With HSE06, we obtain for SrCuF₄ (I4/mcm) a highest Γ-point phonon frequency without LO–TO splitting (HSE06) of 493 1/cm, a HSE06 I_IR of the most intense line of 307 km/mol per formula unit, a total IR intensity per unit volume (HSE06) of 13.96 km/mol per Å³, a fraction of the total IR intensity in the strongest line (HSE06) of 26 % and a HSE06 frequency of the most intense IR mode of 455 1/cm.
Calculations on schafarzikite-type NiSb₂O₄ with HSE06 yield a highest Γ-point phonon frequency without LO–TO splitting (HSE06) of 756 1/cm, a HSE06 Raman efficiency of the most intense line above 50 cm⁻¹ of 480.8 10⁻⁹ per cm and steradian, a total Raman scattering efficiency above 50 cm⁻¹ (HSE06, LO modes excluded) of 1421.7 10⁻⁹ per cm and steradian, a strongest-peak-to-total Raman area ratio A_peak/A_total (HSE06) of 34 % and an ω of the strongest Raman mode in HSE06 of 691 1/cm.
Calculations on RbSr₂BiO₅ (Immm) with HSE06 yield a highest Γ-point phonon frequency without LO–TO splitting (HSE06) of 612 1/cm, a HSE06 I_IR of the most intense line of 1248 km/mol per formula unit, a total IR intensity per unit volume (HSE06) of 36.77 km/mol per Å³, a fraction of the total IR intensity in the strongest line (HSE06) of 22 % and a HSE06 frequency of the most intense IR mode of 219 1/cm.
With HSE06, we obtain for Fe₆GaTi₅O₁₈ (P1) a highest Γ-point phonon frequency without LO–TO splitting (HSE06) of 742 1/cm, a HSE06 Raman efficiency of the most intense line above 50 cm⁻¹ of 454.8 10⁻⁹ per cm and steradian, a total Raman scattering efficiency above 50 cm⁻¹ (HSE06, LO modes excluded) of 4241.0 10⁻⁹ per cm and steradian, a strongest-peak-to-total Raman area ratio A_peak/A_total (HSE06) of 11 % and an ω of the strongest Raman mode in HSE06 of 707 1/cm.